cluster of 2 Ni atoms on α-cristobalite SiO2(101) terminated by 2.4 OSi(CH3)3 and 2.4 OH groups per square nanometer, most stable three-dimensional or standing geometry
functional: r2SCAN+rVV10
remark: an atom lies within the surface
shortest Ni-Ni distance within the cluster: 2.10 Å
shortest distance to a surface H atom: 1.85 Å
net Bader charge on the cluster: 0.07 e
net Hirshfeld spin moment on the cluster: 2.0 μB
adhesion energy against the free cluster frozen in this shape (positive if bound): 1.15 eV

3-atom nickel cluster supported on monolayer PtSe2 in the 1T phase, most stable isomer lying flat on the surface
functional: r2SCAN+rVV10
shortest Ni-Ni distance within the cluster: 2.47 Å
shortest distance to a surface Se atom: 2.21 Å
net Bader charge on the cluster: 0.74 e
net Hirshfeld spin moment on the cluster: 0.0 μB
adhesion energy against the free cluster frozen in this shape (positive if bound): 5.19 eV

a 6-atom Ni cluster on monolayer MoTe2, lowest heaped or upright form
functional: r2SCAN+rVV10
remark: an atom lies within the surface
shortest Ni-Ni distance within the cluster: 2.28 Å
shortest distance to a surface Te atom: 2.39 Å
net Bader charge on the cluster: -0.65 e
net Hirshfeld spin moment on the cluster: 1.8 μB
adhesion energy against the free cluster frozen in this shape (positive if bound): 8.42 eV